First-principles data

crystal & symmetry & case & functional & remark & result \\
\hline
Cu$_{2}$F$_{7}$Tl & Imma & - & r2SCAN+rVV10 & - & max. atomic moment 0.75 μ_B; magnetization 0.00 T; energy of the lowest non-ferromagnetic order relative to the ferromagnetic state -29 meV per magnetic atom \\
As$_{4}$HfTa$_{4}$ & I4/m & - & DFT-r2SCAN & - & magnetization M 0.00 μB/atom \\
CaCu$_{2}$MgP$_{2}$ & P-3m1 & - & DFT-HSE06 & - & calculated bandgap energy 0.18 eV \\
CsNiFeF6 & P-4m2 & - & r2SCAN+U & - & E$_{form}$ -2.66 eV atom⁻¹ \\
delafossite CoO$_{2}$Pt & - & - & DFT-r2SCAN & - & magnetization M 0.00 μB/atom \\
CuGeTeO6 & C2 & - & DFT-r2SCAN & - & magnetization M 0.00 μB/atom \\
PmLuO3 & Cm & gap: HSE06, wavelength: 589, thickness: 500 & an independent-particle absorption spectrum (PBE, shifted to HSE06's gap) & 4f levels left out & calculated blueshift of the optical absorption onset from the electronic band gap 0.18 eV; difference in optical absorption threshold between polarizations 0.16 eV; absorption coefficient at 589 nm 0.00 per μm; theoretical maximum solar cell efficiency for a film 500 nm thick 0.0 %; n(589 nm) 2.08; birefringence (λ = 589 nm) 0.047 \\
HfPbS$_{3}$ & Pnma & - & DFT-r2SCAN & - & modulus of elasticity in shear 21 GPa; Young's modulus 51 GPa \\
Al$_{2}$BaF$_{5}$N & Immm & - & DFT-r2SCAN & - & modulus of elasticity in shear 54 GPa; Young's modulus 138 GPa \\
AuMg$_{4}$Pt & I4/mcm & - & DFT-PBE & - & E$_{form}$ -0.54 eV atom⁻¹ \\
NaRbS & P6$_{3}$/mmc & - & r2SCAN+rVV10 & - & magnetization M 0.00 μB/atom \\
rhombohedral F$_{3}$Ti & - & - & DFT-r2SCAN & - & max. atomic moment 0.72 μ_B; magnetization 0.21 T; energy of the lowest non-ferromagnetic order relative to the ferromagnetic state 2 meV per magnetic atom \\
CaCr$_{3}$O$_{4}$ & Pm-3n & - & r2SCAN+U & - & magnetization M 0.00 μB/atom \\
LuTaO4 & P4/nbm & - & DFT-PBE & - & E$_{form}$ -2.97 eV atom⁻¹ \\
YScSe3 & Fddd & - & r2SCAN+rVV10 & - & mean atomic volume 25.9 Å^3/atom \\
L12 Pt$_{3}$Zr & - & compare: structure & PBEsol against the same structure & - & PBEsol total energy minus that of the lower structure in the attempt's report 11 meV atom⁻¹ \\